When the (011) surface of orthorhombic PtSi in Pnma is calculated with r2SCAN meta-GGA, the workfunction is 5.0 eV. Experimentally, PtSi (Pnma) has a work function of 4.97 eV.
We ran r2SCAN+rVV10 on tetragonal intermetallic YIn2Sn(2 2 1) surface in P4/mmm, No. 123 and found that its workfunction is 4.0 eV.
We ran r2SCAN meta-GGA on rhombohedral intermetallic Mn5Co2(01-15) surface in R-3m, No. 166 and found that its workfunction is 3.7 eV.
We ran r2SCAN meta-GGA on trigonal intermetallic Sm3Mg2Al(01-14) surface in P-3m1, No. 164 and found that its workfunction is 3.1 eV.
When hexagonal intermetallic MnFeGa(11-20) surface in P63/mmc, No. 194 is calculated with r2SCAN meta-GGA, the workfunction is 4.7 eV.
We ran r2SCAN meta-GGA on the (11-2) surface of Fe3Ir2 in C2/m and found that its workfunction is 5.1 eV.
When the (130) surface of Zr3S in Cmcm is calculated with r2SCAN meta-GGA, the workfunction is 3.6 eV.
We ran r2SCAN meta-GGA on hexagonal lanthanum hafnium nitride LaHf3N4(10-10) surface in P63/mmc, No. 194 and found that its workfunction is 2.7 eV.
When hexagonal intermetallic CaCuBi(10-13) surface in P63/mmc, No. 194 is calculated with r2SCAN meta-GGA, the workfunction is 3.1 eV.
When the (30-34) surface of Zr5Sn4 in P63/mcm is calculated with r2SCAN meta-GGA, the workfunction is 4.1 eV.
When the (2 1 0) surface of cubic Cr3Si (trichromium silicide) in Pm-3n, No. 223 (spin-restricted) is calculated with GGA-PBEsol, the workfunction is 4.6 eV. Measurements on Cr3Si (phase not stated) find a work function of 3.23 eV (1400 K, thermionic emission).
When orthorhombic strontium gold nitride Sr2AuN(0 1 0) surface in Cmcm, No. 63 is calculated with r2SCAN meta-GGA, the workfunction is 3.7 eV.